Simulation summary

CaRhIn4 in Pmma, #51, r2SCAN-relaxed structure, b < c < a by LAK + Boltzmann transport with a constant relaxation time (remark: the same calculation in r2SCAN missed its lab check on Hall coefficients for a constant mean free path) => initial slope dρ_H/dB of the ordinary Hall resistivity for B ∥ a at 295 K (negative if electron-like) 7.83 ×10⁻¹⁰ m³/C, ordinary Hall coefficient for B ∥ b and ωcτ ≪ 1 at 295 K (RH < 0 for electrons) 10.7 ×10⁻¹⁰ m³/C, low-field ordinary Hall coefficient RH at 295 K for B ∥ c 7.70 ×10⁻¹⁰ m³/C, ordinary Hall coefficient R0 in the weak-field limit at 295 K, averaged over directions (negative for electron-like carriers) 8.76 ×10⁻¹⁰ m³/C
Ce-doped tetragonal Hf0.5Zr0.5O2 (P42/nmc) with 37.5% of the cation sites substituted, σ = 0, single SQS configuration, Ce12Hf10Zr10O64 by r2SCAN+rVV10 (remark: the tetragonal cell is distorted, and is tetragonal only on average) => calculated density 7.822 g/cc, effective polar phonon frequency 217 cm^-1
GaN, B_Ga-B_Ga pair, charge +1, spin 1/2, about C1 symmetry, nucleus: N with 1 B at 1.60 Å and 2 Ga at 2.00 to 2.01 Å, with the most spin by r2SCAN on HSE06 geometries => CQ(¹⁴N) 3.74 MHz, spin density integrated over the atom's Voronoi cell 0.803 electrons
clean Rh(111) surface, reacted GeH4 (split into GeH (on Rh) and 3 × H (on Rh)), surface concentration Γ = 1.01 nm⁻² by r2SCAN on r2SCAN+rVV10 geometries (remark: other products may be lower) => work function after adsorption 4.89 eV
surface reaction CHCCHO_ads → CHCCH_ads + O_ads on single-crystal Cu(111) by rev-vdW-DF2 (remark: this method missed its lab check) => ETS − EIS, with the adsorbed reactant as initial state 1.73 eV, saddle-point energy with respect to the gaseous reactant -0.04 eV
a-GaZnO (Ga:Zn = 5:1), Ga atom (bonded to 5 O; 3.66 Å from the defect) at interstitial H (charge -1; as a hydroxyl; nearest metals Ga at 2.4 Å, Ga at 2.6 Å, Ga at 2.6 Å, Ga at 2.8 Å and Zn at 2.8 Å) by DFT-r2SCAN (remark: not checked against measurements; a learned potential made the glass; it may ionize in a larger cell; metals trap two of the electrons, and in HSE06 such forms are almost never as stable as charge +1; includes a lasting rearrangement of the glass; without the cell's charged background, about 0.2 eV higher per unit of positive charge; with the core hole its sign may differ) => initial-state Ga 1s core-level binding energy shift relative to the Ga average in the defect-free film 0.27 eV, initial-state Ga 1s core-level shift (CLS) from the same atom's binding energy in the pristine structure 0.14 eV
N at the Σ13 (31-40)[0001] symmetric tilt grain boundary in hcp Ru, one solute atom per 0.83 nm² by DFT-PBEsol (remark: only its sign in r2SCAN was checked against measurements) => solute-induced change in the work of separation per solute atom in the Rice-Wang model, lowest-energy site on either fracture surface (negative = embrittling) -1.21 eV
non-crystalline In–Ga–Zn oxide with [In]:[Ga]:[Zn] = 2:2:1, O atom (bonded to 2 In and 2 Ga; 2.52 Å from the defect) at interstitial H (charge -1; as H on metal; nearest metals Ga at 1.8 Å, In at 1.9 Å, Ga at 2.8 Å, In at 3.1 Å and In at 3.3 Å) by DFT-r2SCAN (remark: such values missed their lab check; a learned potential made the glass; usually not the lowest form at this charge; the sign means little, as η is near 1) => C_Q(¹⁷O) 1.37 MHz, electric field gradient asymmetry parameter 0.96
gaseous SnHI2⁺, singlet, cation of: hydridodiiodotin by ωB97X-D3(BJ) => Hirshfeld charge q(Sn) 0.65 e, Hirshfeld charge q(H) 0.02 e, Hirshfeld net atomic charge on each iodine 0.17 e
gaseous GaCl2(NHtBu), name: (tert-butylamido)dichlorogallium by ωB97M-V without VV10//ωB97X-D3(BJ) => magnitude of the dipole moment 3.08 D
gas-phase reaction AlH2Cl → AlH + HCl by RPBE//PBE0-D3(BJ) (remark: the same calculation in ωB97M-V missed its lab check) => reaction enthalpy at 298 K 254.4 kJ mol⁻¹
gas-phase dissociation Si(O)MeF → SiMeF + O by ωB97M-V//ωB97X-D3(BJ) (remark: not checked against measurements) => BDE(0 K) 6.13 eV
amorphous In2O3 containing an O_i defect, at the position where it settles into a peroxide moiety at charge 0, one O bridging In atoms at 2.12 and 2.20 Å, the other bridging In atoms at 2.17 and 2.21 Å by HISS (remark: a learned potential made the glass; not checked against measurements, and a related check on crystals missed; one site in one model) => (2−/0) transition level below the conduction band 0.63 eV, (2−/0) transition level above the valence band 2.37 eV
Ti substituting for Mo in free-standing monolayer 2H-MoSe2 by r2SCAN+rVV10 => ground-state charge for electron chemical potential at midgap -1 e
PH2* dissociation to PH* + H* on Si-terminated RhSi(011), a MnP-type structure indexed with b < a < c by RPBE//rev-vdW-DF2 (remark: not checked against measurements) => reaction energy for separately adsorbed reactants and products -0.22 eV
β-Ga2O3 in C2/m, #12, Cr_Ga, charge 0, spin 3/2, on the Ga site with 6 O at a mean 2.00 Å, about Cs symmetry, nucleus: O with 2 Ga at 1.83 Å and 1 Cr at 1.96 Å, 1.96 Å from the atom with the most spin by r2SCAN on HSE06 geometries => eQV_zz/h at the ¹⁷O nucleus 6.25 MHz, spin density integrated over the atom's Voronoi cell 0.036 electrons
Cl segregated to the Σ75 (3 -4 0)/(2 -11 10) asymmetric grain boundary (52.2°) in fcc Ir, putative ground state, 3.61 solutes/nm² by RPBE (remark: not checked against measurements; the solute changed the boundary's structure; a lower structure may exist) => mean solute segregation energy relative to the most stable bulk Ir site (negative for binding) -3.51 eV
V_O defect in amorphous In-Ga-Zn oxide, In/Ga/Zn = 1/1/4 by DFT-HSE06 (remark: a learned potential made the glass; not checked against measurements; the RPA puts such levels lower in energy) => sample-to-sample standard deviation of the +2/0 charge-state transition level, between the ground-state sites of each charge 0.16 eV
bare TiN(100), ordered monolayer of the carboxylic acid C7H6O2 (R-COOH → RCOO* + ½ H2, R = phenyl), 3.2 molecules per nm², 2 per cell by rev-vdW-DF2 (remark: this kind of calculation missed its lab check) => ML thickness (top atom of uncoated substrate to top atom of film, leaving out H) 6.9 Å
Ni2Al3 in P-3m1, #164, randomly distributed O interstitials, c = 3.0/100 per lattice site, initialized at the position found in a DFT site search by r2SCAN on PBEsol geometries (remark: the interstitials may not be on their most stable site; many interstitials left their starting site) => estimated relative weight of Al states in the Fermi-level PDOS 16 %, estimated relative weight of Ni states in the Fermi-level PDOS 83 %, estimated relative weight of O states in the Fermi-level PDOS 2 %
Si2ON2 in Cmc21, #36, Ce_Si, atoms exchanged with reservoirs of the pure elements by rev-vdW-DF2 with HSE06 band edges (remark: not converged with the cell's size; not checked against measurements) => ΔHf (EF = E_VBM + Eg/2) 1.98 eV, energetically most favorable charge state, Fermi level halfway between VBM and CBM 0.00 e
HfO2 (polar orthorhombic, Pca2_1) co-doped with La on 3.12% and Sc on 3.12% of cation sites, with charge-compensating vacancies on 1.56% of the O sublattice, σ = 0, Hf30LaScO63 SQS (one configuration), lowest path found for P reversal of 32 f.u., no constraint on the path by r2SCAN+rVV10 => transition-state volume per cation 33.07 Å³, calculated E_gap (at the transition state) 3.99 eV
B1 ZrN, interstitial B diffusion, path: the lowest for long-range travel by DFT-r2SCAN (remark: a rival form or path lies close; not checked against measurements) => volume of migration, defined as +∂Em/∂p -0.4 Å³, rate of change of the diffusion barrier with equibiaxial tensile strain in the (001) plane, lowest value over orientations -55 meV/%, strain derivative of the migration barrier for biaxial strain in the (001) plane (tensile positive), maximum over orientations 143 meV/%, lowest (signed) strain coefficient of the migration energy among orientations, under uniaxial tension along [100] -104 meV/%, max. dE_m/dε over orientations (uniaxial stress ∥ [100], tensile ε > 0) 59 meV/%
one Pb atom on free-standing pristine monolayer 1H-WSe2, where it lands by r2SCAN+rVV10 => QB(Pb) 0.17 e, Hirshfeld spin population of Pb, N↑ − N↓ 1.49 Bohr magnetons, spin moment of the whole cell (N↑ − N↓) 2 Bohr magnetons, minimum Pb–Se distance 2.80 Å
W(110) (bare) against a-Si3N4 terminated by NH2 at 4.3 per nm² and NH at 4.3 per nm², initial uptake of MoCl5 after the inhibitor p-toluidine (100 Pa; a full layer wherever it stays), P_prec = 10 Pa by transition-state theory on optB88-vdW//r2SCAN+rVV10 (no better than guessing on published processes) (remark: r2SCAN+rVV10 missed its lab check on sticking probabilities; first steps on ideal surfaces, not a film's selectivity; one patch of a glass that a learned potential made; the limits are for a further step that takes 1 s or no time; the slab has a lower form; this approach missed its lab check on selectivity; uptake on Si3N4 may be too high; uptake on W(110) may be too high) => lower limit of log10 r_uptake(W(110)) − log10 r_uptake(Si3N4) at 550 °C -12.3, upper bound on log10 of the uptake-rate ratio, W(110) to Si3N4, at 550 °C 0.4
trimethylsilylated α-cristobalite SiO2(101) (2.4 OSiMe3/nm², 2.4 OH/nm²), O atom (in a molecule with no bond to the surface; bonded to C; accepting 2 H bonds from O) of intact adsorbed acetylacetone (enol), surface concentration Γ = 0.61 nm⁻² by r2SCAN+rVV10 (remark: one of several forms of this termination; at best metastable, as a reacted form is lower) => d_O-C 1.27 Å, shortest HB length rHB (H to acceptor, accepted from O–H) 1.52 Å, z coordinate relative to the highest non-hydrogen atom of the slab without adsorbate -0.9 Å
Cd-doped SrTiO3 perovskite (1 Cd replacing Sr per 4 f.u.), stress-free, space group Cm, pseudocubic axes a ≤ b ≤ c by r2SCAN+rVV10 (remark: not checked against measurements) => cell length a 3.856 Å, lattice parameter b 3.868 Å, lattice constant c 3.891 Å, volume per formula unit 58.04 Å³, average cation–anion–cation bond angle between linked octahedra 162.0 °
hexafluoroacetylacetone (enol) adsorbed on bare NiSi(010), in the setting Pnma, whose b is the shortest axis, adsorbed without dissociation, 0.89/nm² by rev-vdW-DF2 (remark: may include a relaxation of the slab itself; the thin slab distorts; the surface is metastable, as it has a lower form) => length of the shortest adsorbate-to-surface C-Ni bond 2.02 Å
rhombohedral YOF in R-3m, #166, Mg_Y by r2SCAN with HSE06 band edges (remark: this method missed its lab check on levels) => ZPL energy for electron capture by the 0 charge state 5.41 eV, Franck–Condon relaxation energy on electron trapping by the 0 charge state 1.82 eV, mean phonon energy Eph for capture of an electron by the 0 charge state 48 meV, lower bound on the electron–phonon coupling strength (Huang–Rhys S) for electron capture at defect charge 0 37.7, classical barrier for nonradiative electron capture in the 0 charge state 1.77 eV, photoluminescence linewidth at 300 K for recombination of a conduction-band electron with the defect in charge state 0 0.81 eV
free pair of neutral helium and copper atoms, head-on impact, CM-frame energies, lowest electronic state obtained by scalar-relativistic LDA (remark: not checked against measurements) => r_min(E = 1000 eV) 0.223 Å, r_min(E = 3000 eV) 0.1238 Å
C in Fd-3m, O on C's site, in its lowest form at each charge by DFT-r2SCAN (remark: the spin is unsure) => (0/1+) donor level above the valence band 1.47 eV, d(ET − EV)/dp, +1/0 level 9 meV/GPa, linear pressure coefficient of E_CBM − ε(+1/0) -4 meV/GPa
gaseous Pt(C2H4)(CO)3, name: tricarbonyl(ethylene)platinum by ωB97X-D3(BJ) => ZPE 2.102 eV